Calculated properties

Q: What does DFT-HSE06 give for ReBa2H7 in #8 ((001) in-plane biaxial strain of +0.8%)?
A: The calculated band gap is 2.46 eV.

Task: estimate the DFT-HSE06 result for In2ScN3 in #164 ((0001) in-plane biaxial strain of -2.25%).
Answer: calculated band gap 2.32 eV

Q: What does HSEsol give for CrCuTe4 in P2/m?
A: The calculated band gap is 0.00 eV.

Q: What does TM give for Tl2Ga2S3Te in P3m1 (at 1.5 GPa)?
A: The calculated band gap is 0.25 eV.

Task: estimate the DSH result for Bi2HgF8 in #12.
Answer: calculated band gap 6.69 eV

Task: estimate the AM05 result for Sr2Si3Ge in Pmm2.
Answer: calculated band gap 0.00 eV

Task: estimate the DD-RSH-CAM result for Ga2Al4Sb3As3 in Pmm2.
Answer: calculated band gap 1.28 eV

Q: What does DFT-r2SCAN give for MgYNO in P4/mmm?
A: The calculated band gap is 1.55 eV.

Task: estimate the DFT-PBEsol result for VLiZnO4 in #63 (under 5 GPa).
Answer: calculated band gap 2.92 eV

Task: estimate the DD-RSH-CAM result for distrontium silicate in #139.
Answer: calculated band gap 7.56 eV

Q: What does r2SCAN+D3(BJ)-ATM give for BiRbO2 in #15?
A: The calculated band gap is 2.44 eV.

Q: What does DFT (LDA) give for RbNaMgSe2 in I-4m2?
A: The calculated band gap is 1.74 eV.